Simulation summary

## Ag2GeTe3 in Cmc21, temperature: 300
Boltzmann equation in r2SCAN+rVV10 results
mean κ_lat at T = 300 K obtained by solving the phonon Boltzmann equation with r2SCAN force constants: 0.49 W m-1 K-1
minimum over directions of the lattice thermal conductivity κl at 300 K from r2SCAN Boltzmann transport: 0.47 W m-1 K-1
ratio of maximum to minimum directional lattice thermal conductivity at 300 K from the Boltzmann transport equation with the r2SCAN functional: 1.06
average frequency-normalised phonon linewidth at 300 K (Boltzmann transport, r2SCAN): 7.04 %
fraction of the phonon thermal conductivity carried by interband tunneling at 300 K (r2SCAN BTE): 21.14 %

## LaRh3O6 in Cmmm
r²SCAN results
bulk elastic modulus: 203 GPa

## B2 LaMg in Pm-3m, no. 221
r²SCAN results
Allen-Dynes logarithmic average frequency ωln calculated with the r2SCAN functional: 9.4 meV
clean-limit London penetration depth (r2SCAN): 70 nm
ξ0 (clean limit, r2SCAN): 184 nm
r2SCAN superconducting gap anisotropy on the Fermi surface: 38 %
λep⟨(ħω)²⟩: 105 meV²

## GaGeTe in R-3m, carriers: both
HSE results
smallest HSE06-calculated vertical energy distance from the hole band to the next band near the VB edge: 0.59 eV
HSE06-calculated contrast of electron vs. hole directions: 6.5
average effective mass of the heavier carrier (HSE06): 0.22 m0

## chrisstanleyite Ag2Pd3Se4
HSE results
magnetization M: 0.0 Bohr magnetons per atom

## Cs2Nb(O2)F5 in Fmm2, (111) surface
r2SCAN+rVV10 results
E_surf: 0.1 J/m²

## yttrium zirconium tantalum nitride (YZrTaN4) in Pnma, no. 62, (010) face
GGA-PBEsol results
ionization potential (IP): 3.0 eV

## Ca5Sm2Rh in R-3m
r²SCAN results
width of the energy window where the principal components of Re ε differ in sign: 0.00 eV
chroma C*: 11
CIELAB lightness: 78
a* (redness/greenness): 3
b* color value (+ yellow, − blue): 11
lowest plasma energy Ep over electric-field directions: 3.01 eV

## KMg2SbP(102) in P4/nmm, no. 129
r2SCAN+rVV10 results
E_surf: 0.6 J/m²

## Ru2SeS3 in P21
HSE results
calculated band-gap energy: 1.5 eV

## MgMn(CN2)2 in R-3m, no. 166
r²SCAN results
shear modulus: 31 GPa
modulus of elasticity: 85 GPa

## Cs4Al2O4(O2) in P2/m, no. 10
r²SCAN results
E_f: -2.2 eV/atom